First-principles data

According to r2SCAN, F-doped GaN (P63mc, 6.25% of N sites substituted, 2.7×10²¹ cm⁻³) (periodic array of neutral dopants, at the undoped r2SCAN lattice, lowest competing form, site symmetry m) (remark: not checked against measurements) has an energy relative to the preferred form with site symmetry m of 0.17 eV, a mean nearest-neighbor distance of F of 2.206 Å, a shortest nearest-neighbor distance of F of 1.862 Å, a longest nearest-neighbor distance of F of 2.686 Å and a displacement of F from the lattice site of 1.03 Å.